DFT results

compound; symmetry; system; functional; remark; result
In-Ga-Zn oxide (amorphous, 4:2:3 metal atomic ratio); -; Zn atom (bonded to 4 O at 1.89 to 2.11 Å), quenched, defect-free, sample ID 3; LAK on r2SCAN geometries; "such values missed their lab check; a learned potential made the glass; the sign means little, as η is near 1"; nuclear quadrupole coupling constant C_Q of ⁶⁷Zn -25.3 MHz
H-covered 2×2 GaP(001) surface; -; reaction GaCH3(g) + H* → GaH(CH3)* (insertion in a surface bond) at a surface P atom, one H per dimer, 1.18 nm² cell; HSE06-D3(BJ)//r2SCAN+rVV10; not checked against measurements; "transition-state energy relative to the adsorbed state 0.65 eV; saddle-point energy relative to the separated reactants -0.28 eV; reverse activation energy 1.52 eV"
the aqueous conversion of [CoCl2(OH)(H2O)3] (octahedral, singlet) to [CoCl2(OH)(H2O)3] (octahedral, quintet); -; -; r2SCAN-D4/SMD//B3LYP-D4 with no outer waters; "not checked against measurements; a closed shell was kept, though an open one is lower"; change in standard Gibbs free energy at 25 °C -2.2 kJ mol⁻¹
Ti(CH3CH(CH2)CH3)Cl3 on Al-terminated Al3Ti(110); -; -; rev-vdW-DF2; -; "total net Bader charge summed over the adsorbate atoms -1.78 e; Δφ on adsorption at 1.4 nm² per adsorbate 0.04 eV; ω_max of the adsorbate (harmonic) 2999 cm-1"
Ge(110)-H surface; -; "reaction SnCl4(g) + H* → SnCl3* + HCl(g) (exchange with a surface group; the two bonds swap partners) at a surface Ge atom, A = 1.36 nm² per surface cell"; rev-vdW-DF2//r2SCAN+rVV10; not checked against measurements; "E_ads of the unreacted molecule (negative = bound) -0.32 eV; reaction energy from separated reactants to separated products -0.40 eV; ΔE_rxn from the separated reactants to the adsorbed products, prior to desorption -0.66 eV; desorption energy E_des (gaseous product) 0.26 eV"
gas-phase dissociative ionization e⁻ + HfCp2Me → HfCpMe + Cp⁺ + 2 e⁻; -; -; ωB97M-V//ωB97X-D3(BJ); "not checked against measurements; spin-contaminated"; 0 K thermochemical threshold energy 12.99 eV
α-cristobalite SiO2(101) with 4.9 single silanols per nm²; -; band of the O-H stretch of weakly hydrogen-bonded OH bonded to Si (one mode per cell) at the reacting site before the step O-H* + Hf(MeCp)2Me(OMe) → O-Hf(MeCp)2(OMe)* + CH4, 1.6 nm² cell; rev-vdW-DF2; -; mean bond distance of the stretching bonds 0.981 Å
LaF3(0001); -; reaction La* + 3 F* + 3 CH4(g) → La vacancy + La(CH3)3(g) + 3 HF(g) at a top La atom (originally bonded to 9 F), 1.33 nm² cell; HSE06-D3(BJ)//r2SCAN+rVV10; r2SCAN+rVV10 missed its lab check on which materials etch; total reaction energy per atom removed 14.07 eV
Ta(NH)Br5* → TaBr5* + NH* on the N-terminated ε-TaN(10-11) surface; -; -; rev-vdW-DF2; "this method missed its lab check; only an estimate, as no saddle converged; a reactant or product has no intact minimum; further bonds break past the saddle"; forward barrier Ea,fwd, referenced to the adsorbed reactant 0.59 eV
AlMe3 adsorbed on bare monoclinic HfO2(-111); -; intact molecule, surface coverage 0.76 nm^-2; RPA+rSE@PBEsol//r2SCAN+rVV10; "not checked against measurements; counts from the monomer, though the vapour can be largely dimers"; ΔE_ads (negative means binding) -2.26 eV
the reaction MoF5* + BH2* → MoF4* + BH2F* on Mo(110); -; -; r2SCAN+rVV10//rev-vdW-DF2; this method puts whole depositions too far uphill; ΔE_rxn (species adsorbed separately) -0.20 eV
gas-phase reaction SiCl(CH3)3 + Si(OH)(OSiH3)3 → Si(OH)(CH3)3 + SiCl(OSiH3)3; -; "second reactant: a molecular model of a lone silanol; surface modeled: silica"; CCSD(T)//ωB97X-D3(BJ); not checked against measurements; enthalpy change of the reaction at 298 K 23.4 kJ mol⁻¹
non-crystalline Ta2O5 with 4.7 surface OH groups per square nanometer; -; "reaction [C5H7O2]* + Ru(tmm)(CO)3 → [C5H7O2]Ru(tmm)(CO)2* + CO (Ru(tmm)(CO)3 = tricarbonyl(trimethylenemethane)ruthenium) at a full inhibitor layer of acetylacetone (enol) (bound by Hacac + OH* → C5H7O2* + H2O; 3.1 per nm²), less one molecule per cell,, A = 1.27 nm² per cell"; HSE06-D3(BJ)//r2SCAN+rVV10; "not checked against measurements; one patch of a glass that a learned potential made; the slab has a lower form"; "ETS − E(separated reactants) 0.92 eV; ΔE‡ (from the adsorbed state) 1.87 eV; reaction energy from the separated reactants to the adsorbed products 0.41 eV; reaction energy from the separated reactants to the separated products 0.63 eV"
Zr(CH3NCH2)(N(CH3)2) adsorbed on Si-terminated ZrSi2(021) (axes c < a < b); -; -; rev-vdW-DF2; -; "total net Bader charge summed over the adsorbate atoms -0.02 e; Δφ on adsorption at 0.92 nm² per adsorbate -1.38 eV; ω_max of the adsorbate (harmonic) 3001 cm-1"
Hf-Pt-Al compound HfPtAl; P-62m; r2SCAN-relaxed structure; r2SCAN with spin–orbit coupling + Boltzmann transport with a constant mean free path; "the same calculation in r2SCAN missed its lab check; so anisotropic that a polycrystal's value can lie far from the mean"; "effective carrier density derived from the magnitude of the averaged Hall coefficient at 295 K 1.26 ×10²² cm⁻³; Hall mobility at 295 K divided by the mean free path in nm 2.81 cm² V⁻¹ s⁻¹"
gaseous SbH3; -; name: antimony trihydride; binary-encounter-Bethe (BEB) theory on Hartree-Fock orbitals with an ωB97M-V threshold; not checked against measurements; "total ionisation cross section σ_ion for 10 eV electrons 0.0382 Å²; total ionisation cross section σ_ion for 12 eV electrons 0.508 Å²; total ionisation cross section σ_ion for 15 eV electrons 1.63 Å²; total ionisation cross section σ_ion for 20 eV electrons 3.25 Å²; total ionisation cross section σ_ion for 30 eV electrons 5.13 Å²; total ionisation cross section σ_ion for 50 eV electrons 6.07 Å²"
one Cr atom on suspended single-layer 1H-WSe2 with a vacancy cluster of one W plus its six nearest-neighbour Se atoms; -; initial adsorption site, periodic layer of 74 atoms per supercell; r2SCAN+rVV10; -; "highest occupied level relative to vacuum on the atom side -5.37 eV; ε_LUMO relative to E_vac on the atom's side -5.03 eV"
clean (100) surface of TiN; -; Si atom (bonded to 2 N and 2 C) of intact adsorbed SiMe2(NMe2)2, areal coverage of 0.86 per square nanometer; RPBE ΔSCF on r2SCAN+rVV10 geometries; "not checked against measurements; the hole is probably overscreened in this small cell"; core-level Si 2p3/2 binding-energy shift (relative to Si bonded to 2 N and 2 C in gaseous SiMe2(NMe2)2, after adding the adsorbate-free surface's work function) -0.27 eV
unimolecular decomposition of the isolated Al(OH)2 cation to Al(OH) + OH⁺; -; -; ωB97M-V//ωB97X-D3(BJ); "not checked against measurements; a structure keeps a stray imaginary mode"; E_diss at 0 K 8.99 eV
the gas-phase ion-pair formation e⁻ + AsFCl2 → AsFCl⁺ + Cl⁻ + e⁻; -; -; ωB97M-V//ωB97X-D3(BJ); not checked against measurements; 0 K thermochemical threshold energy 8.50 eV
5-layer stack of BN in Ab Bc Ca Bc Ab stacking; -; stacking listed bottom to top, anions in uppercase; rev-vdW-DF2; not checked against measurements; "perpendicular separation of neighbouring atomic planes across the gap between layers 1 and 2 from the bottom 3.272 Å; perpendicular separation of neighbouring atomic planes across the gap between layers 2 and 3 from the bottom 3.261 Å; perpendicular separation of neighbouring atomic planes across the gap between layers 3 and 4 from the bottom 3.261 Å; perpendicular separation of neighbouring atomic planes across the gap between layers 4 and 5 from the bottom 3.272 Å"
HF/Si(100) at a coverage of 6.8 HF per nm² (starting from the clean p(2×2) buckled-dimer surface); -; recoil ejection of SiF3 from the surface, SiF3 recoiling as a unit along the outward normal, bound to the surface by 1 Si–Si bond, its Si initially 1.17 Å below the uppermost atom, 1.18 nm² supercell at 0 K; DFT-r2SCAN; Bader's method divides the host's own bonds unreliably; "pre-kick Bader charge of the kicked Si 2.13 e; average QTAIM charge of the Si atoms directly bonded to it before the impulse 0.15 e"
non-crystalline In2O3; -; "In atom (neighbours O at 2.12, 2.15, 2.30, 2.31, 2.39 and 2.58 Å; H at 1.84 Å; nearest metal In at 3.14 Å; 1.84 Å from the defect) at interstitial H (charge -1; as H on metal; nearest metals In at 1.8 Å, In at 2.0 Å, In at 2.2 Å, In at 3.0 Å and In at 3.4 Å)"; LAK on r2SCAN geometries; "such values missed their lab check, which had only other elements; a learned potential made the glass; usually not the lowest form at this charge; includes a lasting rearrangement of the glass; the sign means little, as η is near 1"; "C_Q(¹¹⁵In) 221 MHz; EFG asymmetry parameter η 0.97"
F⁻ formation from gas-phase WF3Cl2⁻ by neutral loss of WF2Cl2; -; -; ωB97M-V//ωB97X-D3(BJ); not checked against measurements; E_diss at 0 K 4.51 eV
atomic Cl adsorbed on Ni/Si-terminated NiSi(111) precovered with 1.9 acac per nm²; -; 1.54 nm² cell, acac: acetylacetonate; rev-vdW-DF2; -; "total net Bader charge summed over the adsorbate atoms -0.74 e; work-function difference between the surface with and without the adsorbate 0.09 eV; ω_max of the adsorbate (harmonic) 293 cm-1"
reaction (Cp)* → cyclo[CCHCHCHCH]* + H* on Si-terminated C54-TiSi2(111); -; -; rev-vdW-DF2; -; "TS C···H distance (bond cleavage) 1.56 Å; TS imaginary mode frequency with a frozen slab (absolute value) 964 cm-1; net Bader charge of the adsorbate at the transition state -1.10 e; zero-point vibrational energy correction to the forward reaction barrier -0.21 eV"
Mg segregant at the Σ11 (113)[1-10] STGB in fcc Ir; -; 1 solute atom per 0.86 nm²; RPBE; only its sign in r2SCAN was checked against measurements; solute-induced change in the work of separation per solute atom in the Rice-Wang model, solute staying where cleavage leaves it (negative = embrittling) -0.67 eV
gaseous TaH2F⁺; -; doublet, cation of: fluorodihydridotantalum; ωB97X-D3(BJ); -; "Hirshfeld charge of the tantalum atom 1.18 e; Hirshfeld net atomic charge on each hydrogen -0.05 e; Hirshfeld charge of the fluorine atom -0.08 e; Hirshfeld spin population on the Ta atom 0.99; Hirshfeld spin population ρ_spin of each H 0.01; Hirshfeld spin population on the F atom 0.00"
In-Ga-Zn oxide (amorphous, 3:2:1 metal atomic ratio); -; "Zn atom (bonded to 4 O; 3.06 Å from the defect) at an O vacancy holding two H (charge 0; as two H on metals; the missing O was bonded to 2 In, 1 Ga and 1 Zn; nearest metals Zn at 1.9 Å, Ga at 2.1 Å, In at 2.5 Å, In at 3.1 Å and In at 3.6 Å)"; DFT-r2SCAN; "such values missed their lab check; a learned potential made the glass"; "nuclear quadrupole coupling constant C_Q of ⁶⁷Zn 33.8 MHz; EFG asymmetry parameter η 0.47"
T-phase (P42/nmc) ZrO2 (001) film with 6 layers of metal ions and vacuum on both sides; -; Miller indices referred to a 3.6 × 3.6 × 5.2 Å cell, under +3% biaxial strain, clean surfaces, symmetry-constrained; one-shot HSE06 on r2SCAN+rVV10 orbitals and geometries; "not checked against measurements; keeps its phase only while its symmetry is held"; "specific surface energy (mean of both faces, relative to the equally strained crystal) 1.3 J/m^2; total energy minus that of the strain-free bulk P21/c structure 574.2 meV per cation"
an extra Mg atom in amorphous Ta50N32O18; -; relaxed from the largest voids, mean over sites; PBEsol on r2SCAN geometries; "not checked against measurements; a learned potential made the glass; the glass settled further at some sites"; E_sol (ref. bulk Mg) -1.31 eV
3-atom Ru cluster on the Co(0001) surface; -; most stable isomer lying flat on the surface; RPBE; its magnetic state differs between methods; "d_min(Ru-Ru) in the cluster 2.51 Å; closest contact with a surface Co atom 2.34 Å; net Bader charge of the cluster -0.26 e; Hirshfeld-partitioned net spin moment on the supported cluster 4.2 μ_B; E_adh (vs. isolated cluster at its as-adsorbed geometry, positive if bound) 7.04 eV"